First-principles data

trigonal Zr10CuAuSn6 intermetallic (space group No. 162) by DFT-PBEsol (remark: doubtful: it includes the strain energy of another functional's geometry) -> mixing enthalpy with respect to P63/mcm Zr5CuSn3 and P63/mcm Zr5AuSn3 -0.719 meV/atom